DFT results

## Ra2ScO3Cl [P4/nmm]
r2SCAN with spin–orbit coupling results
spin splitting ΔE$_{VB}$: 0.00 meV
coefficient α of the SOC-induced valence-band spin splitting: 0.00 eV Å
spin splitting Δ$_{CB}$: 0.00 meV
spin-splitting coefficient α for conduction electrons: 0.00 eV Å